DFT results

[r2SCAN meta-GGA] Co2NiZn (P4mm): absorption of a small sphere in water (400 to 700 nm) = 15 μm²/μm³, absorption of a small sphere in water (700 to 1350 nm) = 2.9 μm²/μm³